First-principles data

near-interface interstitial O atom in the Al2SiO5-on-GaN(0001) stack, 3.1 Å into the amorphous Al2SiO5 from interface 2, the N face, (000-1), of GaN against Al2SiO5, bonded to 1 Al + 1 O at charge +1, bonded to 1 Al + 1 Si at charge -2
functional: HISS
remark: one site in one model; the same calculation in HSE06 missed its lab check
transition level above valence band of GaN (+1/0): 0.66 eV

V_O–H complex near the SiO2/polar GaN interface, 1.4 Å from the N-face GaN (000-1) interface (interface 2) into the amorphous SiO2
functional: DFT (r2SCAN)
remark: one site in one model; a metastable level in HSE06; the passivant doesn't stay bonded at the defect; a nearby site is lower; a lower state of another sort isn't counted; the same calculation in HSE06 missed its lab check
transition level above valence band of GaN (+2/+1): 0.39 eV

oxygen vacancy (V_O) in the vicinity of the Al2O3/GaN(0001) interface, 4.8 Å from the Ga-face GaN (0001) interface (interface 1) into the amorphous Al2O3
functional: hybrid DFT (HSE06)
remark: one site in one model; one charge is only metastable; includes a wider rearrangement of the stack; the defect moves or rebonds away from this site; a lower structure may be missing; this method missed its lab check
transition level above valence band of GaN (+2/+1): 4.35 eV

V_N + F near the HfO2/GaN(0001) interface, 1.5 Å from the HfO2/Ga-face GaN(0001) interface (interface 1), on the GaN side
functional: TASK
remark: one site in one model; includes a wider rearrangement of the stack; its depth differs with its charge; the same calculation in HSE06 missed its lab check
transition level above valence band of GaN (+2/0): 2.20 eV

H_i near the Si3N4/GaN interface, both polar faces of GaN, Ga-polar (0001) GaN/Si3N4 interface #1, site 3.7 Å into GaN, 1-fold coordinated to N at q = +1, 2-fold to Ga at q = -1
functional: TASK
remark: one site in one model; its depth differs with its charge; the same calculation in HSE06 missed its lab check
transition level above valence band of GaN (+1/-1): 2.39 eV

a Ga vacancy with added 2 H near the interface of pseudomorphic Al0.25Ga0.75N on GaN(0001), 4.2 Å into the Al0.25Ga0.75N from interface 1, the Ga face, (0001), of GaN against Al0.25Ga0.75N
functional: TASK
remark: one site in one model; a broken-symmetry spin state; the same calculation in HSE06 missed its lab check
transition level above valence band of GaN (+1/0): 0.06 eV